Calculated properties

| Crystal | Symmetry | Functional | Bulk modulus B [GPa] |
|---|---|---|---|
| orthorhombic MoGaAl | Amm2 | r2SCAN | 161 |
| trigonal Cu₇Sn₆Bi₂ | P3̄m1 | r2SCAN | 71 |